Calculated properties

TiP2O6F2 (space group P-3), Si substituting for P, 1 in 6
functional: rVV10
remark: doubtful: the moment doesn't fit the electron count, so bands are partly filled on this k-mesh
theoretical largest spacing between adjacent energy levels near the Fermi level: 2.484 eV
theoretical electronic gap between occupied and empty levels: 0.000 eV

Zn3Al2O6 (space group R3m), neutral Zn vacancy defect (site 2 of 3), supercell of 44 atoms
functional: r²SCAN
average outward breathing displacement of the defect's nearest neighbours: 0.119 Å
largest displacement of a host atom: 0.125 Å

WSe2, sheet
functional: GGA-PBEsol
electron affinity: 3.5 eV

TiWB2 (space group Pmc21), (010) surface, 9.0 Å thick film
functional: HSE06
remark: doubtful: it includes the strain energy of another functional's geometry
γ_surf: 4.4 J/m²

CdZn3Si2O8 (space group Imm2)
functional: r²SCAN
unit-cell parameter a: 5.672 Å
b: 5.907 Å
unit-cell edge length c: 8.654 Å

6R-tantalum disulfide, Si-on-S substitution (site 3 of 4), on 1 of 16 sublattice sites
functional: r2SCAN+D3(BJ)
unit-cell parameter a: 3.334 Å
unit-cell edge length c: 35.46 Å
average distance from the dopant site to its 3 nearest neighbors: 2.593 Å
lattice volume change on a per-atom basis: -1.249 %

RuCoNi2 (space group P-6m2), (11-20) surface, 6.4 Å thick film
functional: HISS
remark: doubtful: the run may have ended in a false, metastable or unconverged electronic or spin state
electronic density of states near the Fermi level (within about 0.2 eV): 0.250 states/eV per atom
spin polarisation near the Fermi level: 24.88 %
max. atomic spin moment ms: 2.268 Bohr magnetons

Au2GaSn2 (space group Cmc21), (010) surface, 19.4 Å thick film
functional: r²SCAN
mean NN distance: 2.687 Å
z_max − z_min of the slab's atomic positions: 17.13 Å
minimum atomic pair distance r_min: 2.530 Å